First-principles data

We ran rev-vdW-DF2 on the Co/Si-terminated CoSi$_2$(110) slab with Ti substituted for one of its top-layer Si atoms (remark: this method missed its lab check on pure metals) and found that its formation energy of substitutional Ti on the Si site (referenced to the elemental solids) is 0.02 eV and its seg. energy (ref. like site at depth 3.8 Å, negative favors this site) is 0.34 eV.

We ran rev-vdW-DF2 on O-substituted Pt(111) (one host atom replaced in the top layer) (oxygen relaxes away from the ideal site) (remark: this method missed its lab check on pure metals; metastable, as the impurity lies lower away from the site) and found that its O-for-Pt substitutional energy with μ(O) = E(H$_2$O, gas) − E(H$_2$, gas) and μ(Pt) = E(solid Pt) per atom is 2.08 eV and its seg. energy (ref. like site at depth 4.6 Å, negative favors this site) is -1.38 eV.

We ran BEEF-vdW on rescaled rev-vdW-DF2 geometries on Cl in place of one Si atom 4.5 Å below the Si-terminated hexagonal MoSi2(10-11) surface (remark: the same calculation in rev-vdW-DF2 missed its lab check on pure metals) and found that its substitutional formation energy E$_f$ (μ_Cl from gaseous HCl minus 1/2 H$_2$, μ_Si from bulk solid Si) is 4.54 eV.

We ran BEEF-vdW on rescaled rev-vdW-DF2 geometries on the Al-terminated Al$_3$Ta(110) slab with Ti substituted at one Al site 5.3 Å below the surface (remark: the same calculation in rev-vdW-DF2 missed its lab check on pure metals) and found that its formation energy of substitutional Ti on the Al site (referenced to the elemental solids) is 0.62 eV.

When B-substituted Ru(10-11) (one host atom replaced in the top layer) is calculated with RPBE on rescaled rev-vdW-DF2 geometries (remark: the same calculation in rev-vdW-DF2 missed its lab check on pure metals), the E$_{form}$(B_Ru) with respect to BH$_3$(g) − 3/2 H$_2$(g) and solid Ru is -0.57 eV and the seg. energy (ref. like site at depth 4.4 Å, negative favors this site) is -1.61 eV.

We ran rev-vdW-DF2 on one N atom replacing one Si atom 2.5 Å under the Si-terminated (112) face of WSi$_2$ in its tetragonal form (nitrogen relaxes away from the ideal site) (remark: this method missed its lab check on pure metals; metastable, as a structure with a displaced host atom lies lower) and found that its E$_{form}$(N_Si) with respect to NH$_3$(g) − 3/2 H$_2$(g) and solid Si is 2.78 eV and its seg. energy (ref. like site at depth 4.4 Å, negative favors this site) is -1.14 eV.

We ran BEEF-vdW on rescaled rev-vdW-DF2 geometries on Ti in place of one N atom 4.8 Å below the N-terminated ε-TaN(10-11) surface (titanium relaxes away from the ideal site) (remark: the same calculation in rev-vdW-DF2 missed its lab check on pure metals; metastable, as a structure with a displaced host atom lies over 1 eV lower) and found that its substitution energy (Ti taken from solid Ti, N returned to gaseous NH3 minus 3/2 H2) is 8.19 eV.

We ran RPBE on rescaled rev-vdW-DF2 geometries on the Al-terminated RuAl(100) slab with Sb substituted at one Al site 5.8 Å below the surface (remark: the same calculation in rev-vdW-DF2 missed its lab check on pure metals) and found that its E$_{form}$(Sb_Al) with respect to SbH$_3$(g) − 3/2 H$_2$(g) and solid Al is 0.08 eV.